Y4PdPt2 intermetallic in R-3m
functional: r2SCAN
unscreened plasma energy of free electrons: 3.96 eV
least unscreened plasma energy over polarisations: 3.70 eV
lowest plasmon: 11.89 eV
plasmonic quality −ε1/ε2 at 633 nm: 0.61
sunlight absorbed by an opaque piece: 44 %
daylight through a 10 nm film: 48 %

Nb12AuAl3 intermetallic in Pmmm
functional: r2SCAN
unscreened plasma energy of free electrons: 2.94 eV
least unscreened plasma energy over polarisations: 2.66 eV
lowest plasmon: 18.78 eV
plasmonic quality −ε1/ε2 at 633 nm: 0.26
sunlight absorbed by an opaque piece: 35 %
daylight through a 10 nm film: 18 %